Within r²SCAN, monoclinic Co3RhAs4 (#6) is found to have an avg. distance from Rh to its 10 NNs of 2.633 Å and an avg. distance from Co to its 10 NNs of 2.580 Å.